Simulation summary

At the r²SCAN level, copper impurity atoms dissolved in Mo (Im$\bar{3}$m) (remark: this method missed its lab check on differences between solutes) shows a Q$_{vac}$ (equilibrium, from the most stable site) of 4.22 eV.
At the r²SCAN level, dissolved Al in Rh (Fm-3m) (remark: this method missed its lab check on differences between solutes) shows a Q$_{vac}$ (equilibrium, from the most stable site) of 3.49 eV.
According to RPBE on r2SCAN geometries, aluminum impurity atoms dissolved in Re (P6$_{3}$/mmc) (remark: the same calculation in r2SCAN missed its lab check on differences between solutes) has a Q$_{vac}$ (equilibrium, from the most stable site) of 4.58 eV.
At the RPBE on r2SCAN geometries level, lithium impurity atoms dissolved in Ir (Fm$\bar{3}$m) (remark: the same calculation in r2SCAN missed its lab check on differences between solutes) shows a Q$_{vac}$ (equilibrium, from the most stable site) of 3.80 eV.
According to r²SCAN, silicon impurity atoms dissolved in Ru (P6$_{3}$/mmc) (remark: this method missed its lab check on differences between solutes) has a Q$_{vac}$ (equilibrium, from the most stable site) of 4.26 eV.
According to RPBE on r2SCAN geometries, silver impurity atoms dissolved in W (Im$\bar{3}$m) (remark: the same calculation in r2SCAN missed its lab check on differences between solutes) has a Q$_{vac}$ (equilibrium, from the most stable site) of 4.38 eV.
At the optB86b-vdW on r2SCAN geometries level, tungsten impurity atoms dissolved in Ti (P6$_{3}$/mmc) (remark: the same calculation in r2SCAN missed its lab check on differences between solutes; this route is in doubt) shows a Q$_{vac}$ (equilibrium, from the most stable site) of 2.61 eV.